DFT results

CdMnO₂ [R3̄m]
functional: GGA-PBE
remark: not the ground state
mean carrier speed at the Fermi energy: 2.326 10⁵ m/s
maximum site-projected spin moment: 4.401 μB

LaTl₃ [Pm3̄m], in the LaIn₃ lattice
functional: DFT-LDA
remark: doubtful
mean carrier speed at the Fermi energy: 6.640 10⁵ m/s